Computed values

With r2SCAN+rVV10, we obtain for BiMnSe2I in C2/m an electron effective mass along [010] of 0.19 m0, an electron mass 24° off the [101] direction of 0.64 m0 and an electron mass 8° off the [10−1] direction of 1.8 m0.

Calculations on ordered In0.25Ga0.25Al0.5Cl2 in P-3m1 with r2SCAN+rVV10 yield an in-plane (ab) electron effective mass of 0.70 m0 and an electron effective mass along c of 3.8 m0.

Calculations on Cr(SO4)2 in P1 with r2SCAN+U yield an electron mass 2° off the [110] direction of 5.3 m0, an electron mass 12° off the [1−1−1] direction of 25 m0 and an effective mass of electrons at an angle of 17° to the normal of the ab plane of 39 m0.

Calculations on Sr4SBr6 in P42/nmc with r2SCAN+rVV10 yield an in-plane (ab) electron effective mass of 0.38 m0 and an electron effective mass along c of 0.34 m0.

With DFT-r2SCAN, we obtain for Al3BC3 in P63cm an in-plane (ab) electron effective mass of 0.67 m0 and an electron effective mass along c of 0.78 m0.

Calculations on Na3ScAs2Se6 in C2/m with DFT-r2SCAN yield an electron effective mass along [010] of 0.36 m0, an effective electron mass at 2° to the a direction of 0.38 m0 and an effective mass of electrons at an angle of 2° to the normal of the ab plane of 3.1 m0.

With r2SCAN+rVV10, we obtain for (NF4)(BF4) in Pbcm an electron effective mass along c of 2.8 m0, an electron effective mass along [010] of 3.9 m0 and an electron mass parallel to the a-axis of 9.0 m0.

With DFT-r2SCAN, we obtain for potassium uranium titanium nitride (K2UTiN4) in P2/m an electron effective mass along [010] of 0.80 m0, an effective electron mass at 3° to the a direction of 1.7 m0 and an effective mass of electrons at an angle of 3° to the normal of the ab plane of 14 m0.

Calculations on Ba4PdTi2O10 in Cmce with DFT-r2SCAN yield an electron effective mass along c of 1.5 m0, an electron mass parallel to the a-axis of 3.5 m0 and an electron effective mass along [010] of 10 m0.

Calculations on MgSiO3 post-perovskite with DFT-r2SCAN yield an electron mass parallel to the a-axis of 0.32 m0, an electron effective mass along c of 0.44 m0 and an electron effective mass along [010] of 0.48 m0.

With r2SCAN+rVV10, we obtain for cesium magnesium zinc arsenide (CsMg3ZnAs3) in Pmm2 an electron mass parallel to the a-axis of 0.32 m0, an electron effective mass along [010] of 0.34 m0 and an electron effective mass along c of 0.44 m0.

With r2SCAN+U, we obtain for strontium yttrium manganese oxide (Sr2YMnO5) in Cmc21 an electron effective mass along c of 2.1 m0, an electron mass parallel to the a-axis of 3.1 m0 and an electron effective mass along [010] of 13 m0.

Calculations on bismuth tungsten oxide (Bi2WO6) in P42/mnm with DFT-r2SCAN yield an in-plane (ab) electron effective mass of 0.49 m0 and an electron effective mass along c of 1.4 m0.

Calculations on sodium yttrium mercury fluoride (Na2YHgF8) in P-1 with DFT-r2SCAN yield an electron mass parallel to the a-axis of 22 m0.

With DFT-r2SCAN, we obtain for Ba2Tb2Cu2Ti2O11 in P4/mmm an in-plane (ab) electron effective mass of 0.70 m0 and an electron effective mass along c of 46 m0.

With DFT-r2SCAN, we obtain for YSeF in P4/nmm an in-plane (ab) electron effective mass of 0.31 m0 and an electron effective mass along c of 1.1 m0.

With DFT-r2SCAN, we obtain for rubidium lithium cadmium oxide (RbLiCdO2) in C2/m an electron effective mass along [010] of 0.32 m0, an effective electron mass at 15° to the a* axis of 0.37 m0 and an effective electron mass at 15° to the c direction of 0.52 m0.

Calculations on C4H14MgN2O10P2 in P21 with r2SCAN+rVV10 yield an electron effective mass along [010] of 18 m0 and an electron effective mass perpendicular to the bc plane of 26 m0.

Calculations on C8H3BrO4Zn in P21/c with r2SCAN+rVV10 yield an effective mass of electrons along the ab-plane normal of 5.3 m0, an electron effective mass along [010] of 7.7 m0 and an electron mass parallel to the a-axis of 13 m0.

Calculations on HoTeI in Pmmn with r2SCAN+rVV10 yield an electron mass parallel to the a-axis of 0.55 m0, an electron effective mass along [010] of 0.62 m0 and an electron effective mass along c of 1.0 m0.

With r2SCAN+rVV10, we obtain for GaSBr in Pca21 an electron effective mass along c of 0.34 m0, an electron mass parallel to the a-axis of 0.54 m0 and an electron effective mass along [010] of 0.55 m0.

Calculations on calcium cadmium iodide (CaCdI4) in C2/m with r2SCAN+rVV10 yield an effective electron mass at 6° to the c direction of 0.40 m0, an electron effective mass along [010] of 0.55 m0 and an effective electron mass at 6° to the a* axis of 2.1 m0.

Calculations on calcium gallium telluride (CaGa2Te4) in I-4 with r2SCAN+rVV10 yield an in-plane (ab) electron effective mass of 0.49 m0 and an electron effective mass along c of 0.41 m0.

With r2SCAN+U+rVV10, we obtain for MoO(HSO4)(SO4) in P21/c an electron effective mass along [010] of 46 m0.